Simulation summary

formula; symmetry; system; theory; remark; result
alpha-Zr; P63/mmc; +3% shear strain between [11-20] and [0001]; SCAN+rVV10; -; "DOS near EF (about ±0.2 eV) 0.938 states/eV per atom; average band velocity magnitude at EF 3.318 10⁵ m/s; strain energy 1.588 meV/atom; shear stress τ 0.794 GPa"
ScInSe2; R-3m; -; HSE06; -; computed bandgap energy 0.40 eV
CaClI; C2/m; -1.5% uniaxial strain along [001]; HSE06+D3; -; "longest Ca–neighbour distance in the first coordination sphere 2.755 angstrom; average strain perpendicular to the loading direction 0.319 %"
AgMgSn; I4mm; -; PET-MAD-S 1.6 (machine-learned potential); without LO-TO splitting; highest optical phonon frequency at Γ 194 cm-1
niobium subcarbide (Nb2C); P-3m1; -; r²SCAN+D3(BJ)-ATM; -; volume 14.0 Å³/atom
Ag2Ga5Al; I4/mmm; -; r²SCAN+SOC; -; volume 17.3 Å³/atom
Ba4BiTe2Br; I4/mmm; constrained to the Sr4BiTe2Br lattice; HSE06; -; computed lowest direct band-gap energy E_dir 0.576 eV
carbon dioxide (CO2); Pnma; under an applied pressure of 1 GPa; HSE06+D3; -; minimum optical phonon frequency ω_min at the Γ point (imaginary modes negative) 29.17 cm-1